α-cristobalite SiO2(101) surface with 4.9 single silanol groups/nm², reaction O-InMe2* + H → O-InMe* + CH4 (ligand's removal by a hydrogen atom; following O-H* + InMe3 → O-InMe2* + CH4; the grafted In is bonded to one O and one OH of the surface), cell area 1.63 nm²; transition-state theory on HSE06-D3(BJ)//r2SCAN+rVV10 (remark: not checked against measurements; a lower path may exist; an electron probably moves, or a bond changes, on adsorption; the surface has already gained unpaired spins); log10 of the rate constant (s⁻¹) for reaction from the adsorbed state at 100 °C 10.4; log10 of the rate constant (s⁻¹) for reaction from the adsorbed state at 200 °C 10.8; log10 of the rate constant (s⁻¹) for reaction from the adsorbed state at 300 °C 11.1; log10 of the rate constant (s⁻¹) for reaction from the adsorbed state at 400 °C 11.3
Ge(111) with a monolayer of H (one on each outermost Ge atom), etch step (*Ge)2GeF2 + HF(g) + H2O(g) → (*Ge)GeF3 + *GeH + H2O(g) (HF breaking the Ge-Ge back bond, with H2O as the proton's relay; once the site has reacted with 1 HF), cell area 1.25 nm²; transition-state theory on HSE06-D3(BJ)//r2SCAN+rVV10 with a ωB97M-V cluster correction (remark: r2SCAN+rVV10 missed its lab check on barriers; a lower path may exist); log10 of the rate constant in s⁻¹ for reaction from the adsorbed state at 25 °C -24.4; log10 of the rate constant in s⁻¹ for reaction from the adsorbed state at 250 °C -9.1; log10 of the rate constant in s⁻¹ for reaction from the adsorbed state at 600 °C -0.9